Simulation summary

- PtAl₂ (Fm3̄m), hydrogen interstitial (Hᵢ), most favorable position, H 1-fold coordinated by Pt, with respect to H in gaseous H₂: r²SCAN+rVV10 on rescaled r²SCAN geometries (remark: not checked against measurements) heat of solution without zero-point correction 0.64 eV, dissolution energy with r2SCAN zero-point correction 0.66 eV
- electron-induced ion-pair dissociation of gaseous IrH(CO)₄ into CO⁺ and IrH(CO)₃⁻: r²SCAN-D4//ωB97X-D3(BJ) (remark: not checked against measurements) thermodynamic threshold energy at 0 K 13.62 eV
- elementary step O₂* → 2O* on Rh(111) with a Cl precoverage of 4.0 × 10¹⁴ atoms/cm², supercell area of 1.01 nm²: harmonic transition-state theory on optB88-vdW//rev-vdW-DF2 (remark: the same calculation in rev-vdW-DF2 missed its lab check on clean surfaces' barriers; any barrier to entering the layer is left out) log10 of the reactive sticking coefficient at 300 °C, neglecting site blocking by the layer 0.0
- surface-bound Si₃H₈ on PtSi (011) in the b < a < c axis setting, Si-terminated: optB88-vdW//rev-vdW-DF2 (remark: the same calculation in rev-vdW-DF2 missed its lab check) surface binding energy of the adsorbate, E_b (negative if bound) -0.59 eV, formation energy referenced to gas-phase SiH₄ and H₂ -0.40 eV